{"compound": "Sr₂PtZn", "space_group": "P2₁/m", "method": "DFT-PBEsol", "density of states within about 0.2 eV of the Fermi level [states/eV per atom]": 0.536}
{"compound": "V₅S₈", "space_group": "C2/m", "system": "+1.5% biaxial strain parallel to (100), zero out-of-plane strain", "method": "DFT-r2SCAN", "mean distance to the nearest neighbour [Å]": 2.376, "shortest distance from S to its first shell of neighbours [Å]": 2.296, "longest distance from S to its first shell of neighbours [Å]": 2.525}
{"compound": "CaTiF6", "space_group": "Fm-3m", "system": "on the lattice of CaWF6", "method": "DFT-HSE06", "calculated smallest direct gap [eV]": 6.841}
{"compound": "CoRhNi₁₀", "space_group": "I4/mmm", "system": "shear strain of +2.25% between the [001] and [110] directions", "method": "DFT-PBEsol", "density of states within about 0.4 eV of the Fermi level [states/eV per atom]": 1.430, "spin polarisation near the Fermi level [%]": -56.90, "largest spin moment on one atom [μB]": 1.752, "energy relative to the unstrained cell [meV/atom]": 2.631, "shear stress [GPa]": 3.487}
{"compound": "WMo2Ni", "space_group": "R-3m", "system": "on the lattice of NbMo2Ni", "method": "r²SCAN+rVV10", "density of states within about 0.2 eV of the Fermi level [states/eV per atom]": 0.902, "mean Fermi velocity [10⁵ m/s]": 4.310}
{"compound": "AlGa3Te3Se", "space_group": "Cm", "system": "-1% biaxial strain in the (001) plane", "method": "rev-vdW-DF2", "volume [Å³/atom]": 28.9}
{"compound": "Ta₂MoSi₂C₅", "space_group": "P3m1", "system": "P3m1 ordering, 36% unlike pairs", "method": "PET-OMAD-S (machine-learned potential)", "bulk modulus [GPa]": 211}
{"compound": "B5PAs3Sb", "space_group": "R3m", "system": "+0.5% biaxial strain in the (0001) plane", "method": "DFT-HSE06", "calculated band gap [eV]": 1.13}
{"compound": "VSn2O6", "space_group": "P42/mnm", "method": "PET-OMat-S (machine-learned potential)", "remark": "not the ground state", "elastic constant C44 [GPa]": 94.25, "Poisson's ratio (Hill average)": 0.296}
{"compound": "FePd₂Co₂Pt₄", "space_group": "Cm", "method": "DFT (LDA)", "net magnetic moment [μB/atom]": 0.95}
{"compound": "Sn₂PtS₃Se₃", "space_group": "P3m1", "method": "SCAN+rVV10", "hole mass (harmonic mean over directions) [m_e]": 1.251}
{"compound": "TiIrRhCd", "space_group": "F-43m", "method": "DFT-r2SCAN", "formation energy [eV/atom]": -0.55}
{"compound": "C₄H₉Cl₂F₃O₃PTeSb", "space_group": "P2₁/c", "method": "MS-PBEl", "hole mass (harmonic mean over directions) [m_e]": 3.582}
{"compound": "Co₄P₆N₁₂S", "space_group": "I4̄3m", "method": "PET-OMat-S (machine-learned potential)", "remark": "not the ground state", "shear modulus (Hill average) [GPa]": 69.73, "Young's modulus (Hill average) [GPa]": 177.6, "elastic constant C11 [GPa]": 199.5, "elastic constant C12 [GPa]": 96.38, "elastic constant C44 [GPa]": 85.35, "Poisson's ratio (Hill average)": 0.274}
{"compound": "HfWZr2C4", "space_group": "R-3m", "method": "DFT-r2SCAN", "volume [Å³/atom]": 12.1}
{"compound": "Pb₂BiTaO₆", "space_group": "Pmm2", "method": "LDA+U", "calculated smallest direct gap [eV]": 1.584}